## MnCoZn2 (P4mm), Cu substituting for Zn (next to 4 Co and 8 Zn), 1 in 16
r2SCAN meta-GGA results
lattice parameter along the a axis: 3.716 angstrom
unit-cell parameter c: 7.471 angstrom
⟨d⟩ from the doped site to its 12 NNs: 2.615 angstrom
relative change in volume per atom: -0.376 %

## (001)-oriented Ti$_3$B$_3$N surface (Cmcm), d$_{slab}$ = 7.5 Å
HSE06 hybrid DFT results
work function: 3.8 eV

## (010)-oriented Al$_5$PAsSb$_3$ surface (Imm2), d$_{slab}$ = 8.4 Å
HSE12 results
remark: doubtful: it includes the strain energy of another functional's geometry
E$_{surf}$: 0.7 J/m^2

## TiNbWCo9 (Amm2), Ir substituting for Co (next to 8 Co, 2 Nb and 2 W), 1 in 18
MS1 results
remark: doubtful: it includes the strain energy of another functional's geometry
substitutional energy: -0.4 eV

## (100)-oriented AgCu$_6$ surface (Immm), d$_{slab}$ = 6.6 Å
r2SCAN meta-GGA results
mean distance to the closest neighbouring atom: 2.478 angstrom
vertical distance between the film's topmost and bottommost nuclei: 5.614 angstrom
separation of the closest pair of atoms: 2.428 angstrom

## Sn$_2$LaBi$_3$Pb$_2$O$_{12}$ (R3)
DFT (PBEsol) results
mass per unit volume: 8.408 g/cm3
mean distance to the closest neighbouring atom: 2.156 angstrom
lattice parameter along the a axis: 5.841 angstrom
unit-cell parameter c: 32.28 angstrom
average distance from Bi to its 3 nearest neighbors: 2.342 angstrom
average distance from La to its 3 nearest neighbors: 2.397 angstrom

## (110)-oriented Sr$_4$ZnIn surface (P4/mmm), d$_{slab}$ = 8.4 Å
SevenNet-0 (machine-learned potential) results
E$_{surf}$: 0.3 J/m^2

## (010)-oriented Pd$_3$NiZn$_2$ surface (Cmmm), d$_{slab}$ = 19.0 Å
HSE06 hybrid DFT results
DOS near E$_F$ (about ±0.2 eV): 0.223 states/eV per atom
largest local spin magnetic moment μ$_{spin}$: 1.044 μB

## Zn3In2Ge3N8 (Pm), As substituting for N (site 2 of 8), 1 in 16
r²SCAN+rVV10 results
substitutional energy: 1.7 eV

## TiSn$_3$S$_6$Se$_2$ (R-3m), Sb replacing Se (Sb$_{Se}$), on 1 of 4 sublattice sites
r2SCAN meta-GGA results
spectral reflectance at 589 nm: 28.82 %
real part of the complex refractive index at 589 nm: 2.856
optical extinction coefficient at a wavelength of 589 nm: 1.086
real part of the complex refractive index at 193 nm: 1.795
optical extinction coefficient at a wavelength of 193 nm: 2.136

## C15 YbFe$_2$ (Fd-3m), neutral vacant Fe site (Va$_{Fe}$), supercell of 24 atoms, under ytterbium-rich conditions
MACE-MPA-0 (machine-learned potential) results
formation enthalpy: 1.1 eV

## ZrIn$_3$, film with its surfaces parallel to the (100) planes, approx. thickness 11 Å, Al instead of the outermost In
r2SCAN meta-GGA results
work function: 4.2 eV

## MgPbSe$_2$ (P-1), neutral vacant Se site (Va$_{Se}$) (next to 3 Mg and 3 Pb), supercell size: 32 atoms, reference: pure elements
r²SCAN+SOC results
remark: doubtful: it includes the strain energy of another functional's geometry
formation enthalpy: 2.4 eV

## Ta$_6$W$_5$Co (Immm)
r²SCAN+rVV10 results
DOS near E$_F$ (about ±0.4 eV): 0.595 states/eV per atom

## Mg$_3$Cd$_4$S$_4$Se$_3$ (P1)
MS2 results
computed widest band gap in the vicinity of the Fermi level: 1.901 eV
computed energy separation between the highest filled and lowest empty states: 1.901 eV

## Hf$_2$ZrSeTe$_5$ (P3m1), Y replacing Hf (Y$_{Hf}$) (next to 3 Se and 3 Te), Y doping level: 25%
r²SCAN+D3(BJ)-ATM results
DOS near E$_F$ (about ±0.4 eV): 0.252 states/eV per atom